Simulation summary

Crystal	Symmetry	Case	Method	Remark	top zone-centre optical mode [cm^-1]
GeBi4Te7	P-3m1, No. 164	under 2 GPa pressure	GFN1-xTB (tight binding)	without LO-TO splitting	198
AuCu3OS	R3m, No. 160	-	MACE-MPA-0 (machine-learned potential)	doubtful: it relaxed to a cell whose proportions differ from the given one's by over 8%; without LO-TO splitting	462